Simulation summary

tetragonal BaSr2GaO4F in I4/mcm, no. 140 / DFT-r2SCAN / frequency of the most intense Raman mode: 660 cm^-1 / percent area of the most intense Raman band: 41 / Raman scattering efficiency of the most intense mode: 48 ×10⁻⁹ per cm per sr / total Raman scattering efficiency S: 120 ×10⁻⁹ per cm per sr / Tr(ε∞)/3: 3.43
orthorhombic ordered Mg0.5Zn0.5O in Pna21, no. 33 / DFT-r2SCAN / frequency of the most intense Raman mode: 429 cm^-1 / percent area of the most intense Raman band: 19 / Raman scattering efficiency of the most intense mode: 7.2 ×10⁻⁹ per cm per sr / total Raman scattering efficiency S: 39 ×10⁻⁹ per cm per sr / Tr(ε∞)/3: 3.38
orthorhombic MgB4 in Pnma, no. 62 / DFT-r2SCAN / frequency of the most intense Raman mode: 953 cm^-1 / percent area of the most intense Raman band: 20 / Raman scattering efficiency of the most intense mode: 5800 ×10⁻⁹ per cm per sr / total Raman scattering efficiency S: 29000 ×10⁻⁹ per cm per sr / Tr(ε∞)/3: 10.53
monoclinic CaTiSi2O7 in C2, no. 5 / DFT-r2SCAN / frequency of the most intense Raman mode: 949 cm^-1 / percent area of the most intense Raman band: 11 / Raman scattering efficiency of the most intense mode: 39 ×10⁻⁹ per cm per sr / total Raman scattering efficiency S: 350 ×10⁻⁹ per cm per sr / Tr(ε∞)/3: 3.63